Calculations on the C interstitial in pentatitanium trisilicide (Ti5Si3) in P63/mcm, no. 193 (most stable site, C next to 6 Ti) with DFT-r2SCAN yield a minimum C-Ti distance of 2.18 angstrom and a distance between the C atom and the closest Ti site of the perfect lattice of 2.26 angstrom.